PET-OMAD-S (machine-learned potential) run on Ga4P3N (space group Cm, no. 8) finished: enthalpy of mixing ΔH_mix from the R-3m end members GaP and GaN = 20.35 meV atom⁻¹